Crystal; Symmetry; Case; Functional; Result
alpha-Al2O3; No. 167; N interstitial, defect charge of -3; r²SCAN; "d_N–Al (2 nearest Al) 1.85 angstrom; stretching force constant between nitrogen and each of its 2 nearest aluminum atoms 11.1 eV/Å²; N–Al distance (3rd nearest Al atom) 1.88 angstrom; N–Al stretching force constant for the 3rd nearest Al atom 8.9 eV/Å²; interatomic distance r(N–Al) to the 4th closest Al atom 1.92 angstrom; k_stretch(N–Al) for the 4th nearest Al 6.2 eV/Å²"
zinc-blende AlP; F-43m; N on P's site, neutral; r²SCAN; "d_N–Al (4 nearest Al) 2.01 angstrom; stretching force constant between nitrogen and each of its 4 nearest aluminum atoms 3.6 eV/Å²"